Computed values

Task: estimate the r2SCAN meta-GGA result for a slab model of the (101) surface of Sr₂BiF₂ (around 8 Å in thickness, indices relative to the ordered structure's axes, outermost F exchanged for N).
Answer: workfunction 3.76 eV

Q: What does HSE06 hybrid DFT give for neutral V_S (site 8 of 9) in a sheet of W₂Mo₃S₉Se (30-atom cell, μi = μi(pure element))?
A: The formation energy E_f is 3.00 eV.

Task: estimate the DFT (PBEsol) result for LaZrCu(001) surface (Cmcm) (9.9 Å slab).
Answer: electronic density of states near the Fermi level (within about 0.2 eV) 1.217 states/eV per atom

Q: What does HSE06 hybrid DFT give for Ta₃NbC (C2/m) (remark: doubtful: it includes the strain energy of another functional's geometry)?
A: The enthalpy of formation is -0.38 eV/atom.

Task: estimate the HSE06 hybrid DFT result for Pd₂NiAu(110) surface (P4/mmm) (7.9 Å slab) (remark: doubtful: the cells may be in different spin or electronic states, so their differences needn't come from the stated change).
Answer: magnetic moment 0.45 μB per atom

Q: What does PBEsol+D3(BJ) give for neutral Hᵢ in GaAl₅P₃As₃ (Pm) (periodic cell with 24 atoms)?
A: The theoretical widest band gap in the vicinity of the Fermi level is 0.837 eV and the theoretical gap between the highest occupied and lowest unoccupied levels is 0.000 eV.

Q: What does HSE06@PBE give for B₆P (R3̄m)?
A: The theoretical band gap is 3.25 eV.
When it is measured, the band gap is 3.3 eV (300 K, indirect).

Q: What does r2SCAN meta-GGA give for Pd_Pt (next to 8 Pt, 2 Sb and 2 Zn) in Pt₆ZnSb (P4/mmm) (1/24 substitution)?
A: The electronic density of states near the Fermi level (within about 0.4 eV) is 0.487 states/eV per atom.

Task: estimate the PET-OMAD-S (machine-learned potential) result for V₃MoGe₈ (Immm).
Answer: bulk modulus 146 GPa

Task: estimate the MACE-MPA-0 (machine-learned potential) result for neutral Baᵢ in Li₄Ba₃Bi₄ (C2/m) (33-atom cell, μi = μi(pure element)).
Answer: formation energy E_f 0.94 eV

Q: What does r2SCAN meta-GGA give for neutral V_Au in La₃Rh₇Au₂ (C2/m) (periodic cell with 36 atoms)?
A: The electronic density of states near the Fermi level (within about 0.4 eV) is 0.772 states/eV per atom.

Task: estimate the DFT-LDA result for neutral V_Se (site 1 of 2) in RbCrSe₂ (R3m) (periodic cell with 28 atoms).
Answer: total spin moment per cell 23 Bohr magnetons and largest on-site spin moment 3.645 Bohr magnetons